DFT results

AgCuSb₂Se₄ (P-1, No. 2)
functional: r2SCAN meta-GGA
compression modulus: 34 GPa

As₆Ba₃Fe₄Li₂ (Fmmm, No. 69)
functional: r2SCAN meta-GGA
compression modulus: 49 GPa

KS₄SbSc₄ (P6₃/mmc, No. 194)
functional: r2SCAN meta-GGA
compression modulus: 70 GPa

A15 AuNb₃
functional: r2SCAN meta-GGA
compression modulus: 192 GPa